DFT results

| crystal | symmetry | system | theory | remark | result |
|---|---|---|---|---|---|
| zinc blende Ge$_{0.5}$Si$_{0.5}$ | - | nickel substitutional on silicon (NiSi), optimal growth conditions for doping, Ni at -1.05 eV and Si at 0 eV on a chemical-potential scale where the pure elements are 0 | r2SCAN with HSE06 band edges | the defect may not keep this charge in a larger cell; not checked against measurements | E$_{form}$ at the VBM (q = -3) 5.89 eV |
| ordered Ga$_{0.125}$Al$_{0.875}$N | Cm, monoclinic | tungsten at an interstitial site (W$_{\mathrm{i}}$), ordered phase of the alloy, optimal growth conditions for incorporation, W chemical potential 0 eV relative to its elemental reference | r2SCAN with HSE06 band edges | a lower state may be missing; an unsure finite-size correction; not checked against measurements | E$_{form}$ at the VBM (q = +6) 1.54 eV; E$_{form}$ at the VBM (q = +5) 1.24 eV; E$_{form}$ at the VBM (q = +4) 1.47 eV; E$_{form}$ at the VBM (q = +3) 2.78 eV |
| ferroelectric LiO$_3$Ta | R3c, rhombohedral | sodium substitutional on tantalum (NaTa), optimal growth conditions for doping, Na at -2.69 eV and Ta at -8.51 eV on a chemical-potential scale where the pure elements are 0 | r2SCAN with HSE06 band edges | not checked against measurements | E$_{form}$ at the VBM (q = -4) 14.03 eV; energy of defect formation with the Fermi level at the gap centre 3.16 eV |
| romarchite (OSn) | - | gadolinium substitutional on tin (GdSn), optimal growth conditions for doping, Gd at -5.67 eV and Sn at 0 eV on a chemical-potential scale where the pure elements are 0 | r2SCAN+rVV10 with HSE06 band edges + a hydrogenic model with r2SCAN's band mass | an unsure finite-size correction; the guest's 4f shell is frozen; not checked against measurements | E$_{form}$ at the VBM (q = 0) 2.01 eV |
| B-O$_5$Ta$_2$ | - | zinc substitutional on tantalum (ZnTa), Δμ$_i$ = 0 for all elements, relative to the elemental phases | HSE | not converged with the cell's size; a hybrid suits this metal reservoir poorly; not checked against measurements | E$_{form}$ at the VBM (q = +3) 6.31 eV |
| ordered Hf$_{0.5}$Zr$_{0.5}$O$_2$ | P-1, triclinic | boron substitutional on oxygen (BO), ordered alloy, Wyckoff position 2i with 1 Hf, 2 Zr and 1 O neighbors at an average distance of 2.20 Å, most favorable growth conditions for this defect, Δμ_B = -0.18 eV, Δμ_O = -4.2 eV | r2SCAN with HSE06 band edges | not checked against measurements | E$_{form}$ at the VBM (q = +4) -9.35 eV; E$_{form}$ at the VBM (q = +3) -6.75 eV; E$_{form}$ at the VBM (q = +2) -3.10 eV; E$_{form}$ at the VBM (q = +1) 0.37 eV; E$_{form}$ at the VBM (q = 0) 4.75 eV; E$_{form}$ at the VBM (q = -1) 9.18 eV |
| ZnInGaO4 | R3m | La on Zn's site, in the growth that favours it most, with chemical potentials relative to the elements of -4.94 eV for La and -0.21 eV for Zn | r2SCAN with HSE06 band edges | not checked against measurements | E$_{form}$ at the VBM (q = +1) -1.26 eV; energy of defect formation with the Fermi level at the gap centre 0.25 eV |
| CN$_4$Si$_2$ | Aea2, orthorhombic | aluminum substitutional on carbon (AlC), Δμ_Al = -3.26 eV, Δμ_C = 0 eV, relative to the elemental phases | r2SCAN with HSE06 band edges | the host itself is unstable; the chemical potentials are unsure; not converged with the cell's size; not checked against measurements | E$_{form}$ at the VBM (q = +2) 3.32 eV; E$_{form}$ at the VBM (q = +1) 4.21 eV; E$_{form}$ at the VBM (q = 0) 5.54 eV; E$_{form}$ at the VBM (q = -1) 7.91 eV; energy of defect formation with the Fermi level at the gap centre 5.02 eV |
| diamond-cubic Ge | Fd-3m | Y on Ge's site, with the pure elements as reservoirs | HSE | an unsure finite-size correction; not converged with the cell's size; a hybrid suits this metal reservoir poorly; not checked against measurements | E$_{form}$ at the VBM (q = 0) 1.62 eV |
| rutile GeO$_2$ | - | lithium at an interstitial site (Li$_{\mathrm{i}}$), best-case growth conditions for incorporation, μ_Li = -2.31 eV with the elemental standard state as zero | r2SCAN with HSE06 band edges + a hydrogenic model with r2SCAN's band mass | a lower state may be missing; not checked against measurements | E$_{form}$ at the VBM (q = 0) 2.36 eV |
| beta-N$_4$Si$_3$ | - | rhenium substitutional on silicon (ReSi), optimal growth conditions for doping, Re at 0 eV and Si at -1.6 eV on a chemical-potential scale where the pure elements are 0 | r2SCAN with HSE06 band edges | not checked against measurements | E$_{form}$ at the VBM (q = +2) 1.37 eV; E$_{form}$ at the VBM (q = +1) 2.31 eV; E$_{form}$ at the VBM (q = 0) 4.65 eV; E$_{form}$ at the VBM (q = -1) 8.23 eV; E$_{form}$ at the VBM (q = -2) 13.24 eV; energy of defect formation with the Fermi level at the gap centre 4.65 eV |
| α-AlF$_3$ | - | copper at an interstitial site (Cu$_{\mathrm{i}}$), best-case growth conditions for incorporation, μ_Cu = 0 eV with the elemental standard state as zero | r2SCAN with HSE06 band edges | a lower state may be missing; an unsure finite-size correction; not checked against measurements | E$_{form}$ at the VBM (q = +3) -5.53 eV; E$_{form}$ at the VBM (q = +2) -5.84 eV |
| 2H-MoS$_2$ | P6$_3$/mmc, hexagonal | lanthanum substitutional on molybdenum (LaMo), optimal growth conditions for doping, La at -5.71 eV and Mo at -2.15 eV on a chemical-potential scale where the pure elements are 0 | r2SCAN+rVV10 with HSE06 band edges | not converged with the cell's size; not checked against measurements | E$_{form}$ at the VBM (q = 0) 5.89 eV; E$_{form}$ at the VBM (q = -1) 6.31 eV; E$_{form}$ at the VBM (q = -2) 7.04 eV; energy of defect formation with the Fermi level at the gap centre 5.56 eV |
| corundum (Al$_2$O$_3$) | - | chromium substitutional on aluminum (CrAl), optimal growth conditions for doping, Cr at 0 eV and Al at -2.13 eV on a chemical-potential scale where the pure elements are 0 | r2SCAN with HSE06 band edges | an unsure finite-size correction; not checked against measurements | E$_{form}$ at the VBM (q = +3) -2.92 eV |
| ordered GeSe$_{0.75}$S$_{0.25}$ | P-1, triclinic | carbon at an interstitial site (C$_{\mathrm{i}}$), ordered phase of the alloy, optimal growth conditions for incorporation, C chemical potential 0 eV relative to its elemental reference | r2SCAN+rVV10 with HSE06 band edges | a lower state may be missing; not checked against measurements | E$_{form}$ at the VBM (q = +4) 3.51 eV; E$_{form}$ at the VBM (q = +2) 2.91 eV; E$_{form}$ at the VBM (q = +1) 3.10 eV; E$_{form}$ at the VBM (q = 0) 3.41 eV; E$_{form}$ at the VBM (q = -1) 3.79 eV; E$_{form}$ at the VBM (q = -2) 4.33 eV |
| polar orthorhombic HfO$_2$ | Pca2$_1$, orthorhombic | nitrogen at an interstitial site (N$_{\mathrm{i}}$), best-case growth conditions for incorporation, μ_N = -1.03 eV with the elemental standard state as zero | r2SCAN with HSE06 band edges | a lower state may be missing; not checked against measurements | E$_{form}$ at the VBM (q = +3) 1.21 eV; E$_{form}$ at the VBM (q = +2) 2.40 eV; E$_{form}$ at the VBM (q = +1) 3.69 eV; E$_{form}$ at the VBM (q = 0) 5.71 eV; E$_{form}$ at the VBM (q = -1) 8.36 eV; E$_{form}$ at the VBM (q = -2) 12.25 eV |
| rhombohedral FOY | R-3m, rhombohedral | ruthenium at an interstitial site (Ru$_{\mathrm{i}}$), Δμ$_i$ = 0 for all elements, relative to the elemental phases | HSE | a lower state may be missing; an unsure finite-size correction; a hybrid suits this metal reservoir poorly; not checked against measurements | E$_{form}$ at the VBM (q = +5) -5.08 eV |
| YAl3N4 | Cm | Na on Al's site, an ordered alloy, on the 2a site with 4 N neighbours at a mean 1.95 Å, in the growth that favours it most, with chemical potentials relative to the elements of 0 eV for Na and -2.23 eV for Al | r2SCAN with HSE06 band edges | the host itself is unstable; the chemical potentials are unsure; not converged with the cell's size; not checked against measurements | E$_{form}$ at the VBM (q = 0) 3.26 eV; E$_{form}$ at the VBM (q = -1) 4.51 eV; E$_{form}$ at the VBM (q = -2) 6.02 eV; energy of defect formation with the Fermi level at the gap centre 2.31 eV |
| ferroelectric orthorhombic O$_2$Zr | - | copper substitutional on zirconium (CuZr), optimal growth conditions for doping, Cu at -0.47 eV and Zr at -8.99 eV on a chemical-potential scale where the pure elements are 0 | r2SCAN with HSE06 band edges | not checked against measurements | E$_{form}$ at the VBM (q = +4) -0.13 eV; E$_{form}$ at the VBM (q = +3) 0.51 eV; E$_{form}$ at the VBM (q = +2) 1.53 eV; E$_{form}$ at the VBM (q = +1) 2.20 eV; E$_{form}$ at the VBM (q = 0) 3.53 eV; E$_{form}$ at the VBM (q = -1) 4.50 eV |
| cubic BAs | F-43m | Sn on B's site, in the growth that favours it most, with chemical potentials relative to the elements of -0.16 eV for Sn and -0.24 eV for B | r2SCAN with HSE06 band edges + a hydrogenic model with r2SCAN's band mass | not converged with the cell's size; not checked against measurements | E$_{form}$ at the VBM (q = 0) 4.56 eV |
| alpha-BeO | - | magnesium at an interstitial site (Mg$_{\mathrm{i}}$), best-case growth conditions for incorporation, μ_Mg = 0 eV with the elemental standard state as zero | r2SCAN with HSE06 band edges | a lower state may be missing; the guest may have taken a host atom's site; not checked against measurements | E$_{form}$ at the VBM (q = 0) 9.66 eV |
| wurtzite GaN | - | rhenium substitutional on gallium (ReGa), optimal growth conditions for doping, Re at 0 eV and Ga at -0.27 eV on a chemical-potential scale where the pure elements are 0 | r2SCAN with HSE06 band edges | not checked against measurements | E$_{form}$ at the VBM (q = +2) -0.13 eV; E$_{form}$ at the VBM (q = +1) 1.98 eV; E$_{form}$ at the VBM (q = 0) 4.87 eV; energy of defect formation with the Fermi level at the gap centre 3.09 eV |
| 4H-CSi | - | niobium substitutional on silicon (NbSi), substitutional 2a site bonded to 4 C, mean bond length at the site 1.88 Å, chemical-potential limit that minimises the formation energy, μ_Nb − μ_Nb(elemental) = -1.28 eV, μ_Si − μ_Si(elemental) = -0.59 eV | r2SCAN with HSE06 band edges | not checked against measurements | E$_{form}$ at the VBM (q = +1) 1.70 eV; E$_{form}$ at the VBM (q = 0) 3.96 eV; E$_{form}$ at the VBM (q = -1) 6.85 eV; energy of defect formation with the Fermi level at the gap centre 3.27 eV |
| h-BN | P6$_3$/mmc, hexagonal | arsenic substitutional on nitrogen (AsN), optimal growth conditions for doping, As at 0 eV and N at -2.56 eV on a chemical-potential scale where the pure elements are 0 | r2SCAN+rVV10 with HSE06 band edges + a polaron self-interaction correction | not converged with the cell's size; not checked against measurements | E$_{form}$ at the VBM (q = +1) 3.40 eV |